{"compound": "amorphous HfO2 with 6.7 OH/nm²", "system": "reaction [C4H10O3Si]H* + HfCp(NMe2)3 → [C4H10O3Si]Hf(C5H5)(NMe2)2* + HNMe2 (HfCp(NMe2)3 = (cyclopentadienyl)tris(dimethylamido)hafnium) at a full inhibitor layer of butyltrihydroxysilane (bound by Si(nBu)(OH)3 + OH* → SiC4H11O3* + H2O; 4.2 per nm²), less one molecule per cell,, 1.19 nm² cell", "method": "r²SCAN+rVV10", "remark": "not checked against measurements; an unconfirmed saddle; one patch of a glass that a learned potential made; the reference layer relaxed to a lower form", "ETS − E(separated reactants) [eV]": -0.75, "Ea from the adsorbed state [eV]": 0.18}
{"compound": "hydroxylated m-ZrO2(-111) with 4.5 bridging OH/nm²", "system": "reaction HfI4 → HfI3* + I*, 1.33 nm² cell", "method": "r²SCAN+rVV10", "remark": "this method missed its lab check on barriers", "ETS − E(separated reactants) [eV]": -2.83}
{"compound": "amorphous Al2O3 with 7.2 OH/nm²", "system": "reaction O-H* + MoCl5 → O-MoCl4* + HCl at a full inhibitor layer of 1,2,4-triazole (bound by triazole + OH* → C2H2N3* + H2O; 2.7 per nm²), 1.11 nm² cell", "method": "HSE06-D3(BJ)//r²SCAN+rVV10", "remark": "not checked against measurements; one patch of a glass that a learned potential made; the slab has a lower form", "ETS − E(separated reactants) [eV]": -0.51, "Ea from the adsorbed state [eV]": 1.25, "shift of the transition-state energy by the inhibitor, inhibited less uninhibited surface, each at its best site [eV]": 0.93, "E(adsorbed products) − E(separated reactants) [eV]": -1.58, "reaction energy to the fully separated products, referenced to the separated reactants [eV]": -1.24}
{"compound": "non-crystalline silicon oxycarbide containing 9 atom % C but no H (simulation cell Si42C10O64)", "system": "reaction Si-O + HCl → Si-Cl + H-O of one molecule with one Si-O bond, lowest found in a search over such bonds", "method": "rev-vdW-DF2 on r²SCAN+rVV10 geometries", "remark": "barely checked against measurements; the glass is a bond-switching model; probably about 0.2 eV too low, to judge by coupled cluster on molecules", "transition state energy ETS (referenced to the free gas and pristine glass) [eV]": 0.11}